B2GP-PLYP-D3(BJ)//ωB97X-D3(BJ) gives dissociative electron ionisation of an isolated TaF(NH2) molecule into Ta(NH2)⁺, atomic fluorine and 2 outgoing electrons (remark: not checked against measurements; a ground state's spin is unsure; spin-contaminated) a thermodynamic threshold (T = 0 K) of 13.42 eV. PBE0-D3(BJ)//ωB97X-D3(BJ) predicts that the gas-phase ion-pair formation e⁻ + Y(SMe)3 → Y(SMe)2⁺ + SMe⁻ + e⁻ (remark: not checked against measurements) has a thermodynamic threshold (T = 0 K) of 7.84 eV.